DFT results

formula & case & method & remark & nearest nonbonded approach of adsorbate C to surface Ti [Å] & largest Zr-N bond length change upon adsorption [Å] & largest Zr-C bond length change upon adsorption [Å] \\
\hline
ZrCp(NMe2)3 adsorbed on chlorinated rutile TiO2(110), with 2.6 terminal Cl and 2.6 bridging Cl per nm² & not dissociated, surface concentration 0.87E14 cm-2 & r2SCAN+rVV10 & the gap nearly closes, so it's sensitive to the cell and method & 3.30 & 0.056 & -0.050 \\